## Hf<sub>3</sub>TiRh<sub>4</sub>P<sub>4</sub> in No. 215, at the lattice parameters of Hf<sub>3</sub>TiRh<sub>4</sub>As<sub>4</sub>
r²SCAN results
min. optical phonon freq. at Γ (imag. as negative): 104.5 cm-1

## NaYO<sub>2</sub> in No. 194, uniaxial [11-20] strain of -1%
PBEsol results
min. optical phonon freq. at Γ (imag. as negative): 36.19 cm-1
relative permittivity ε<sub>r</sub> (electronic contribution, averaged over directions): 3.622
polarization-averaged long-wavelength refractive index: 1.903

## Sr5MgS6 in C2/m, -2.4% uniaxial strain along [010]
PBEsol results
min. optical phonon freq. at Γ (imag. as negative): 95.34 cm-1

## Cu<sub>2</sub>ZnGeTe<sub>4</sub> in No. 82, uniaxial [100] strain of -1%
r²SCAN results
min. optical phonon freq. at Γ (imag. as negative): 56.27 cm-1

## cinnabar (HgS) in P3221, -0.8% biaxial strain in the (11-20) plane
PBEsol+D3 results
min. optical phonon freq. at Γ (imag. as negative): 46.71 cm-1

## Fr<sub>2</sub>CuAgTiS<sub>4</sub> in No. 21, uniaxial [010] strain of -2%
PBEsol results
min. optical phonon freq. at Γ (imag. as negative): 25.85 cm-1
relative permittivity ε<sub>r</sub> (electronic contribution, averaged over directions): 5.699
polarization-averaged long-wavelength refractive index: 2.387

## intermetallic RbLi₂Bi in R3m
PBEsol results
min. optical phonon freq. at Γ (imag. as negative): 36.84 cm-1

## MgCd<sub>3</sub>Se<sub>2</sub>Te<sub>2</sub> in No. 38
r²SCAN results
min. optical phonon freq. at Γ (imag. as negative): 32.46 cm-1
lattice thermal conductivity at 300 K, averaged over x, y and z: 4.117 W/(m·K)
lattice thermal conductivity (κ<sub>xx</sub> + κ<sub>yy</sub> + κ<sub>zz</sub>)/3 at 300 K with one isotope per element: 4.190 W/(m·K)

## delafossite PdCoO<sub>2</sub> in No. 166, uniaxial [1-100] strain of +0.75%
r²SCAN results
min. optical phonon freq. at Γ (imag. as negative): 162.0 cm-1

## Li<sub>3</sub>Tl in No. 225, 4.5 GPa
PET-OMAD-S (machine-learned potential) results
min. optical phonon freq. at Γ (imag. as negative): 228.4 cm-1

## CaPbTe<sub>2</sub> in No. 166
PET-OMat-S (machine-learned potential) results
min. optical phonon freq. at Γ (imag. as negative): 52.45 cm-1
lattice thermal conductivity at 300 K, averaged over x, y and z: 1.366 W/(m·K)
lattice thermal conductivity perpendicular to the c axis at 300 K: 1.331 W/(m·K)
c-axis κ<sub>lat</sub> at 300 K: 1.437 W/(m·K)
lattice thermal conductivity (κ<sub>xx</sub> + κ<sub>yy</sub> + κ<sub>zz</sub>)/3 at 300 K with one isotope per element: 1.374 W/(m·K)

## LiBiH<sub>6</sub> in No. 149
PET-MAD-S 1.6 (machine-learned potential) results
min. optical phonon freq. at Γ (imag. as negative): 198.2 cm-1